Calculated properties

Task: estimate the r2SCAN result for HfRuTe (space group F-43m) (remark: without LO-TO splitting).
Answer: highest-frequency Γ mode without LO–TO splitting 205 cm^-1

Q: What does HSE06 give for BiCrO$_{4}$F (space group C2/m)?
A: The ε$_{inf}$ is 4.04, the refractive index is 2.01, the double refraction is 0.098, the below-bandgap Fresnel reflectance is 0.113 and the electronic polarizability volume is 13.5 Å³ per formula unit.